{"formula": "clean Si(111)-(2×2) adatom–rest-atom surface", "case": "surface Si atom (bonded to 3 Si, and to O of the adsorbate; 0.2 Å above the adsorbate-free surface's top heavy atom) beside reacted acetic acid (inserted into a surface Si-Si bond), surface coverage 0.65 nm⁻²", "xc": "r2SCAN ΔSCF on r2SCAN+rVV10 geometries", "remark": "the real surface's full reconstruction is left out; other products may be lower", "Si 2p3/2 core-level binding energy (CLBE, from the surface's pre-adsorption vacuum level, aligned to one measured peak) [eV]": 105.24, "Si 2p3/2 binding energy shift relative to the substrate peak [eV]": 1.16, "initial-state contribution to the substrate-referenced silicon 2p3/2 binding-energy shift [eV]": 1.07, "final-state (screening) contribution to the Si 2p3/2 binding energy shift from the substrate line [eV]": 0.09}
{"formula": "Cl:Si0.5Ge0.5(100)-(2×1) with both atoms of every dimer singly Cl-terminated", "case": "surface Si atom (bonded to Si and 2 Ge, and to N of the adsorbate; 1.9 Å below the adsorbate-free surface's top heavy atom) beside reacted Hf(NMe2)4 (turned into C8H24ClHfN4 (with Cl from the slab, on Si)), surface coverage 0.82 nm⁻²", "xc": "r2SCAN ΔSCF on r2SCAN+rVV10 geometries", "remark": "its lab check passed, but had no case like this; one random arrangement of the alloy; other products may be lower; less sure, as electrons probably drifted into a level that the hole pulls down", "Si 2p3/2 core-level binding energy (CLBE, from the surface's pre-adsorption vacuum level, aligned to one measured peak) [eV]": 106.01, "Si 2p3/2 binding energy shift relative to the substrate peak [eV]": 0.70, "final-state (screening) contribution to the Si 2p3/2 binding energy shift from the substrate line [eV]": 0.14}